Formula	Case	Functional	Remark	Local s spin magnetization inside the PAW sphere [electrons]	np↑ − np↓ within the atomic PAW sphere [electrons]
non-crystalline InGaZnO4	O atom (neighbours Ga at 1.89 Å (which has 4 O), Ga at 2.08 Å (5 O), In at 2.27 Å (6 O), In at 2.31 Å (4 O); 2.75 Å from the defect) at an O vacancy holding one H (charge 0; as H on metal; the missing O was bonded to 1 In, 1 Ga and 1 Zn; nearest metals Ga at 1.8 Å, Zn at 2.1 Å, In at 2.5 Å, Zn at 2.7 Å and Zn at 3.2 Å)	r2SCAN	a learned potential made the glass; it may ionize in a larger cell; this form is never the stable one in HSE06	0.009	0.045